Computed values

| crystal | space group | functional | result |
|---|---|---|---|
| Sr$_{5}$CaTe$_{6}$ | C2/m | r2SCAN+rVV10 | elastic stiffness constant C$_{44}$ 31.8 GPa; elastic stiffness constant C$_{55}$ 31.8 GPa; elastic stiffness constant C$_{66}$ 24.2 GPa; elastic stiffness constant C$_{15}$ -10.6 GPa; elastic stiffness constant C$_{25}$ 10.6 GPa; elastic stiffness constant C$_{35}$ 0.0 GPa |
| C$_{11}$H$_{10}$ClCuN$_{3}$O$_{2}$ | P-1 | r2SCAN+rVV10 | elastic stiffness constant C$_{24}$ 5.2 GPa; elastic stiffness constant C$_{25}$ -1.2 GPa; elastic stiffness constant C$_{26}$ -10.6 GPa; elastic stiffness constant C$_{34}$ 5.2 GPa; elastic stiffness constant C$_{35}$ 5.6 GPa; elastic stiffness constant C$_{36}$ -1.9 GPa |
| Ag$_{3}$CuF$_{6}$ | P2$_{1}$/c | r2SCAN meta-GGA | elastic stiffness constant C$_{11}$ 89.8 GPa; elastic stiffness constant C$_{12}$ 80.6 GPa; elastic stiffness constant C$_{13}$ 65.0 GPa; elastic stiffness constant C$_{22}$ 99.0 GPa; elastic stiffness constant C$_{23}$ 68.7 GPa; elastic stiffness constant C$_{33}$ 96.6 GPa |
| Fe$_{2}$Ni$_{3}$Pd$_{2}$ | C2/m | r2SCAN meta-GGA | elastic stiffness constant C$_{46}$ -2.4 GPa |